First-principles data

Crystal  Symmetry  Case  Method  E$_{surf}$ [J/m²]
P$_{3}$SSn$_{4}$(210) slab  Pm$\bar{3}$m  -  r2SCAN  0.45
Pd$_{6}$PrSi$_{4}$(10$\bar{1}$1) slab  P$\bar{6}$m2  -  r2SCAN  1.34
ThPd2Si2  I4/mmm  (103) surface  PBEsol  1.55
α-H$_{2}$Mg(101) slab  -  -  r2SCAN  0.68
AgCdY(20$\bar{2}$1) slab  P$\bar{6}$2m  -  PBEsol  1.15
ThRu3C  Pm-3m  (111) surface  r2SCAN  2.11
Cl$_{2}$OPd$_{2}$(110) slab  I4$_{1}$/amd  -  r2SCAN  0.53
rock-salt PbPo(210) slab  -  -  r2SCAN+rVV10  0.39
La$_{2}$O$_{7}$Ti$_{2}$(001) slab  P2$_{1}$  -  r2SCAN  0.67
B$_{2}$NbNi(201) slab  Pnma  spin-restricted  r2SCAN  3.05
P$_{2}$SnY(10$\bar{1}$4) slab  R$\bar{3}$m  -  r2SCAN  0.52
P$_{3}$Sn(0001) slab  R$\bar{3}$m  -  r2SCAN  0.19